Simulation summary

GFN1-xTB (tight binding) run on ordered Sn0.1Si0.4Ge0.5 (R3m, #160), +1% biaxial strain in the (11-20) plane (remark: doubtful: the k-mesh, or the interpolation on it, may be too coarse) finished: D(E) averaged from about 0.2 eV below to about 0.2 eV above EF = 0.066 states/eV per atom
DFT (PBEsol) run on MoTa4C5 (R-3m, #166) finished: D(E) averaged from about 0.2 eV below to about 0.2 eV above EF = 0.359 states/eV per atom
optB88-vdW run on Ti3VC2N2 (Cm), -3.6% biaxial strain in the (001) plane, other dimensions held finished: D(E) averaged from about 0.2 eV below to about 0.2 eV above EF = 0.395 states/eV per atom
WC run on NiPtCo (P3m1, #156) finished: D(E) averaged from about 0.2 eV below to about 0.2 eV above EF = 1.142 states/eV per atom, average band velocity magnitude at EF = 3.366 10⁵ m/s, spin polarization ratio near the Fermi energy = -69.15 %, largest atomic spin magnetic moment = 1.831 μB
DFT (PBE) run on ZrN (P63/mmc, #194), +1.5% biaxial strain in the (0001) plane finished: D(E) averaged from about 0.2 eV below to about 0.2 eV above EF = 0.253 states/eV per atom
DFT (PBEsol) run on Ti3Cr2N5 (C2/m), +1.6% biaxial strain in the (010) plane finished: D(E) averaged from about 0.2 eV below to about 0.2 eV above EF = 0.413 states/eV per atom, spin polarization ratio near the Fermi energy = -7.17 %, largest atomic spin magnetic moment = 1.909 μB, strain energy = 8.607 meV/atom, average in-plane stress (σxx + σyy)/2 (tensile > 0) = 9.638 GPa
rev-vdW-DF2 run on VCoB2 (I-4m2) finished: D(E) averaged from about 0.2 eV below to about 0.2 eV above EF = 0.494 states/eV per atom
DFT (PBEsol) run on Bi3AlMn2 (P-6m2, #187), at 9 GPa finished: D(E) averaged from about 0.2 eV below to about 0.2 eV above EF = 0.979 states/eV per atom, spin polarization ratio near the Fermi energy = -58.36 %, largest atomic spin magnetic moment = 2.653 μB
DFT (PBEsol) run on Mo2W2Nb (Fmm2, #42) finished: D(E) averaged from about 0.2 eV below to about 0.2 eV above EF = 0.478 states/eV per atom
rev-vdW-DF2 run on Ru3Ni (Pmmm), at 7.5 GPa finished: D(E) averaged from about 0.2 eV below to about 0.2 eV above EF = 1.208 states/eV per atom, average band velocity magnitude at EF = 3.792 10⁵ m/s
DFT (PBEsol) run on Zn2K (Fd-3m, #227) (remark: doubtful) finished: D(E) averaged from about 0.2 eV below to about 0.2 eV above EF = 0.527 states/eV per atom
DFT (r2SCAN) run on AgCu (Pm-3m, #221) finished: D(E) averaged from about 0.2 eV below to about 0.2 eV above EF = 0.279 states/eV per atom, average band velocity magnitude at EF = 13.08 10⁵ m/s
DFT (LDA) run on InAuAsCl (P3m1, #156) finished: D(E) averaged from about 0.2 eV below to about 0.2 eV above EF = 0.461 states/eV per atom
SCAN run on SnAuMgAg (F-43m, #216) finished: D(E) averaged from about 0.2 eV below to about 0.2 eV above EF = 0.260 states/eV per atom, average band velocity magnitude at EF = 9.168 10⁵ m/s
DFT (PBE) run on CoCu (P-6m2) finished: D(E) averaged from about 0.2 eV below to about 0.2 eV above EF = 0.980 states/eV per atom, average band velocity magnitude at EF = 3.282 10⁵ m/s, spin polarization ratio near the Fermi energy = -66.29 %, largest atomic spin magnetic moment = 1.686 μB
DFT (r2SCAN) run on BaSb2 (P21/m, #11), +1.5% biaxial strain in the (001) plane finished: D(E) averaged from about 0.2 eV below to about 0.2 eV above EF = 0.108 states/eV per atom, strain energy = 2.966 meV/atom, average in-plane stress (σxx + σyy)/2 (tensile > 0) = 0.860 GPa